1. Ir3Zr2Li3B (space group R3m, No. 160), ε_[0001] = -2.25%, uniaxial: PET-OMAD-S (machine-learned potential) energy relative to the unstrained cell 4.205 meV/atom, uniaxial stress, positive in tension -4.407 GPa
2. NbLaBa2O6 (space group C2/m, No. 12), -1.6% equibiaxial strain in (010): r2SCAN meta-GGA energy relative to the unstrained cell 6.291 meV/atom, mean in-plane stress, positive in tension -3.982 GPa